Simulation summary

Calculations on initially bare Si0.5Ge0.5(100), with buckled dimers (p(2×2)), after adsorbing 6.5 Br per nm² (A = 1.23 nm² per surface cell) with r2SCAN+rVV10 (remark: from a provisional projection; one random arrangement of the alloy) yield a mean ICOHP of the intact back bonds to Ge, Si before the modification (surface Ge bonded to 1 Br of the added atoms) of -4.74 eV and a mean ICOHP of the intact back bonds to Ge, Si after the modification (surface Ge bonded to 1 Br of the added atoms) of -5.06 eV.